DFT results

Al1 Au1 Sc1 (Pnma)
functional: DFT-r2SCAN
energy above hull (E_hull): 6 meV/atom

Bi1 Ge2 Sr5 (I4/mcm)
functional: DFT-r2SCAN
energy above hull (E_hull): 0.0 meV/atom
cohesive energy E_c: 3.21 eV/atom
ρ: 4.79 g/cm3
energy of formation including the spin-orbit interaction: -0.825 eV/atom

In5 Mg1 Sn1 (P4/mmm)
functional: DFT-r2SCAN
energy above hull (E_hull): 77 meV/atom

Se5 Te2 Tl4 (Cm)
functional: r2SCAN+rVV10
energy above hull (E_hull): 60 meV/atom

N8 Na4 Np1 Ta3 (R-3m)
functional: DFT-r2SCAN
energy above hull (E_hull): 27 meV/atom

Mn2 Ti3 V1 (P4/mmm)
functional: DFT-r2SCAN
energy above hull (E_hull): 62 meV/atom
total DOS at the Fermi energy: 1.05 per eV per atom
Sommerfeld constant without mass enhancement: 14.82 mJ/(mol K²)
ρ: 5.59 g/cm3

Sm4O4Se3 (Amm2)
functional: DFT-r2SCAN
energy above hull (E_hull): 0.0 meV/atom

Ga1 In14 Zn1 (Cmmm)
functional: DFT-r2SCAN
energy above hull (E_hull): 58 meV/atom